First-principles data

Within DFT-r2SCAN, zinc-blende cadmium telluride [F-43m] (under biaxial strain of +1% in the (110) plane) is found to have a density of 5.591 g/cm³, a mean distance to the nearest neighbour of 2.846 Å, a shortest distance from Te to its first shell of neighbours of 2.846 Å, a longest distance from Te to its first shell of neighbours of 2.854 Å and a strain normal to the (110) plane of -0.898 %. Experiment gives unstrained CdTe (F-43m) a density of 5.8 g/cm³ (approximate, rounded value). Within DFT-r2SCAN, Zr2CN [Pmma] is found to have a density of 6.899 g/cm³, a mean distance to the nearest neighbour of 2.318 Å, a lattice constant a of 5.474 Å, a lattice constant b of 3.257 Å, a lattice constant c of 5.628 Å and a mean distance from the Zr site to its 6 nearest neighbours of 2.324 Å.